Computed values

spinel CdFe2O4 in Fd-3m | r²SCAN | formation energy: -1.5 eV/atom; vs measured: formation enthalpy = -1.5769 eV/atom (298 K)